Computed values

Within SG4, trigonal MgHg5Se4Te2 (#156) (ε_biax = +2% in the (0001) plane) is found to have an atomic volume of 31.1 A^3/atom.
Within AM05, triclinic SrPb3Ga4O10 (#1) is found to have a computed direct gap Eg,dir of 1.408 eV.
orthorhombic ordered Ga0.5Al0.5As (#25) was studied in r2SCAN-L, where its computed bandgap equals 1.38 eV.
orthorhombic WPd2 (#71) was studied in HSE, where its density of states within about 0.2 eV of the Fermi energy equals 0.409 states/eV per atom and its average electron speed at the Fermi level equals 6.645 10⁵ m/s.
Within HSE06+D3(BJ), rhombohedral Sc2SiGeSe6 (#146) (ε_biax = -3% in the (0001) plane) is found to have a lowest ω_opt(Γ) (< 0 if imaginary) of 89.31 cm-1.
Within r2SCAN+D3(BJ), monoclinic LiSeO3F (#12) is found to have a ΔHf of -1.39 eV atom⁻¹.
Within HSE, SrCuBi (P63/mmc) is found to have a ΔHf of -0.69 eV atom⁻¹.
Within r²SCAN, tetragonal Li3NbO4 (#139) (at 9 GPa) is found to have a computed direct gap Eg,dir of 1.643 eV.
Within r2SCAN+rVV10, rhombohedral Hf2TiS3Se3 (#146) (remark: without LO-TO splitting) is found to have a top zone-centre optical mode of 321 cm-1.
Within GGA-PBEsol, rhombohedral Ta2CAs (#160) is found to have an atomic volume of 13.9 A^3/atom.
hexagonal Li2Ba2PAs (#187) was studied in GGA-PBEsol, where its bulk modulus B equals 41 GPa.
tetragonal HfIr2Ga (#139) (ε_biax = -1.6% in the (001) plane) was studied in PET-OMat-S (machine-learned potential), where its ΔE vs. the undeformed cell equals 7.079 meV atom⁻¹ and its average of the two in-plane principal stresses (tension taken as positive) equals -4.553 GPa.
tetragonal SnC (#136) was studied in HSE, where its computed direct gap Eg,dir equals 1.856 eV.
orthorhombic Ba4BiAsO8 (#65) was studied in SevenNet-0+D3(BJ) (machine-learned potential), where its bulk modulus B equals 92 GPa.
Within r²SCAN, cubic Mo6RuNi (#200) is found to have a density of states within about 0.2 eV of the Fermi energy of 1.193 states/eV per atom.
orthorhombic Ni2PdS4 (#65) (at 6 GPa) was studied in PET-MAD-S 1.6 (machine-learned potential), where its lowest ω_opt(Γ) (< 0 if imaginary) equals 103.8 cm-1.
monoclinic ordered Cs0.4Li0.6At (#12) (ε_biax = +1.2% in the (100) plane) was studied in r²SCAN (remark: without LO-TO splitting), where its top zone-centre optical mode equals 282 cm-1.
YScRuAg (P4mm) was studied in PET-MAD-S 1.6 (machine-learned potential), where its lowest ω_opt(Γ) (< 0 if imaginary) equals 93.16 cm-1.
Within PET-OMat-S+D3(BJ) (machine-learned potential), monoclinic Zn3CdSSe2Te (#6) is found to have a VRH shear modulus G of 21.22 GPa, a Young's modulus (Voigt–Reuss–Hill average) of 56.46 GPa, a largest normal-mode wavenumber at the simulation cell's Brillouin-zone center of 272.0 cm-1, a mixing enthalpy with respect to Amm2 Cd4SSe2Te and Amm2 Zn4SSe2Te of 16.90 meV atom⁻¹, a νH of 0.330 and a longitudinal sound velocity vl (polycrystalline) of 3.985 km/s.
cubic NbCo4Al (#216) (uniaxial [001] strain of +0.75%) was studied in MACE-MPA-0 (machine-learned potential), where its ΔE vs. the undeformed cell equals 0.330 meV atom⁻¹ and its uniaxial stress (+ tensile, − compressive) equals 1.150 GPa.
Within PET-MAD-S 1.6 (machine-learned potential), orthorhombic Mg2LiCuV2O8 (#38) is found to have an atomic volume of 10.8 A^3/atom.
Within HISS, rhombohedral NiCr2SnO6 (#146) is found to have an atomic volume of 10.2 A^3/atom.
Within HSE, tetragonal PdIn2 (#140) (remark: doubtful: differences from other cells or methods may come from unequal k-meshes, smearings or other settings; without LO-TO splitting) is found to have a top zone-centre optical mode of 192 cm-1.
FeBi2 (I4/mcm) was studied in HISS, where its computed bandgap equals 0.00 eV.
Within HSE06+BSE, chalcopyrite-type CuPN2 (uniaxial [001] strain of +2.4%) is found to have a real part of the complex refractive index at 589 nm with excitonic effects of 2.427.
Within SevenNet-l3i5 (machine-learned potential), tetragonal Rb2PbF2Cl2 (#139) is found to have a ΔHf of -2.17 eV atom⁻¹.
Within HSE, VTa5Pt2 (P-4m2) is found to have a magnetic moment of 0.13 μ_B/atom.
Ba2MgSi (Amm2) was studied in SevenNet-0 (machine-learned potential), where its lowest ω_opt(Γ) (< 0 if imaginary) equals 47.72 cm-1.
Within GGA-PBEsol, hexagonal CaAg3B (#187) is found to have a stiffness matrix element C33 of 92.90 GPa, a stiffness matrix element C44 of 11.12 GPa, an orientationally averaged unscreened plasma frequency of 5.566 eV, an ωp (basal plane) of 4.226 eV, a c-axis Drude plasma frequency of 7.564 eV and a bulk resistivity × MFP, directional mean of 12.66 10⁻¹⁶ Ω m².
rhombohedral In2Ga3N3As2 (#160) was studied in MACE-MPA-0 (machine-learned potential), where its ΔHf equals -0.02 eV atom⁻¹.
orthorhombic WRu2Ag (#63) was studied in r²SCAN, where its density equals 13.89 g/cm^3, its average nearest-neighbor distance equals 2.660 Å, its lattice parameter a equals 5.733 Å, its unit cell dimension b equals 9.321 Å, its c equals 4.418 Å and its average nearest-neighbor distance at the 12-coordinate Ag site equals 2.770 Å.
Within optPBE-vdW, rhombohedral YCuSe2 (#166) is found to have a lowest ω_opt(Γ) (< 0 if imaginary) of 61.12 cm-1.